According to r2SCAN+U, LiSrFeF6 (space group P21/c) (at a temperature of 300 K) has an intragranular κ_lat along the a axis (grain size 100 nm) of 1.5 W/(m K), a phonon thermal conductivity in the b direction inside one 100 nm grain of 1.3 W/(m K) and a c-axis κph within one 100 nm crystallite of 1.2 W/(m K). According to r²SCAN, UTiNb2O10 (space group Fddd) (at a temperature of 300 K) has an intragranular κ_lat along the a axis (grain size 100 nm) of 2.8 W/(m K), a phonon thermal conductivity in the b direction inside one 100 nm grain of 2.6 W/(m K) and a c-axis κph within one 100 nm crystallite of 1.9 W/(m K). According to r²SCAN, BaCr4S7 (space group P21/c) (at a temperature of 300 K) has an intragranular κ_lat along the a axis (grain size 100 nm) of 1.1 W/(m K), a phonon thermal conductivity in the b direction inside one 100 nm grain of 0.95 W/(m K) and a c-axis κph within one 100 nm crystallite of 1.8 W/(m K). According to r2SCAN+rVV10, SrCaSb (space group I4/mmm) (at a temperature of 300 K) has an intragranular κ_lat along the a axis (grain size 100 nm) of 3.9 W/(m K), a phonon thermal conductivity in the b direction inside one 100 nm grain of 3.9 W/(m K) and a c-axis κph within one 100 nm crystallite of 1.9 W/(m K). At the r²SCAN level, Be2TeS (space group I-42d) (at 600 K) shows an intragranular κ_lat along the a axis (grain size 100 nm) of 6.3 W/(m K), a phonon thermal conductivity in the b direction inside one 100 nm grain of 6.3 W/(m K) and a c-axis κph within one 100 nm crystallite of 6.9 W/(m K). At the r²SCAN level, nalipoite (NaLi2PO4) (at a temperature of 300 K) shows an intragranular κ_lat along the a axis (grain size 100 nm) of 2.4 W/(m K), a phonon thermal conductivity in the b direction inside one 100 nm grain of 5.2 W/(m K) and a c-axis κph within one 100 nm crystallite of 3.1 W/(m K). At the r2SCAN+U level, ZnMnTeO6 (space group P-31c) (at 600 K) shows an intragranular κ_lat along the a axis (grain size 100 nm) of 3.7 W/(m K), a phonon thermal conductivity in the b direction inside one 100 nm grain of 3.7 W/(m K) and a c-axis κph within one 100 nm crystallite of 2.2 W/(m K). At the r2SCAN+rVV10 level, InGaAsP (space group R3m) (at a temperature of 300 K) shows an intragranular κ_lat along the a axis (grain size 100 nm) of 9.2 W/(m K), a phonon thermal conductivity in the b direction inside one 100 nm grain of 9.2 W/(m K) and a c-axis κph within one 100 nm crystallite of 6.3 W/(m K).